{"formula": "GaCuMgTe3", "sg": "Cm", "case": "on the lattice of MgCuInTe3", "xc": "r2SCAN", "shear modulus (Hill average) [GPa]": 19.85, "Young's modulus (Hill average) [GPa]": 49.85, "Poisson's ratio (Hill average)": 0.256, "longitudinal speed of sound in a polycrystal [km/s]": 3.569, "transverse speed of sound in a polycrystal [km/s]": 2.045}
{"formula": "Ir2FeW", "sg": "P4/mmm", "case": "on the lattice of NbFeIr2", "xc": "MACE-MPA-0 (machine-learned potential)", "shear modulus (Hill average) [GPa]": 168.5, "Young's modulus (Hill average) [GPa]": 411.4, "elastic constant C11 [GPa]": 433.8, "elastic constant C12 [GPa]": 140.6, "elastic constant C13 [GPa]": 156.2, "elastic constant C33 [GPa]": 438.4}
{"formula": "RuNi2Cu2", "sg": "Imm2", "xc": "MACE-MPA-0 (machine-learned potential)", "shear modulus (Hill average) [GPa]": 71.11, "Young's modulus (Hill average) [GPa]": 187.7, "Poisson's ratio (Hill average)": 0.320, "longitudinal speed of sound in a polycrystal [km/s]": 5.307, "transverse speed of sound in a polycrystal [km/s]": 2.731, "elastic Debye temperature [K]": 397.3}
{"formula": "La2AgAuIn4", "sg": "Amm2", "xc": "PET-OMat-S (machine-learned potential)", "shear modulus (Hill average) [GPa]": 30.62, "Young's modulus (Hill average) [GPa]": 78.58, "Poisson's ratio (Hill average)": 0.283, "longitudinal speed of sound in a polycrystal [km/s]": 3.447, "transverse speed of sound in a polycrystal [km/s]": 1.896, "elastic Debye temperature [K]": 214.1}